Simulation summary

Ga5AlN6 (space group Cm) ((010) biaxial strain, ε_∥ = +2.4%, ε_⊥ = 0) was studied in GFN1-xTB (tight binding), where its strain-induced change in total energy equals 10.17 meV/atom and its mean in-plane stress σ_∥ (positive = tensile) equals 5.012 GPa. MnSiO3 (space group R-3) (in the MnGeO3 lattice) was studied in PBEsol, where its maximum atom-resolved spin moment equals 4.426 μ_B. CoRhNiAl3 (space group P4mm) was studied in BLYP, where its net magnetic moment μ equals 0.07 Bohr magnetons per atom. Within RPBE, SiO2 (space group Cc) is found to have a m_e* of 0.56 m_e. Experimentally, SiO2 (amorphous) has an electron mass of 0.5 m_e (film, tunnelling effective mass, thermally grown thin oxide, Fowler-Nordheim tunnelling).